Q: What does DFT-PBEsol give for ordered Hf0.5Zr2.5Fe4In in C2/m?
A: The DOS within ~0.4 eV of EF is 1.045 states/eV per atom and the energy relative to the composition-weighted average of Hf3Fe4In and Zr3Fe4In in their R-3m forms is -4.258 meV atom⁻¹.

Q: What does r²SCAN+SOC give for ScHfIrCu in F-43m?
A: The DOS within ~0.4 eV of EF is 0.586 states/eV per atom.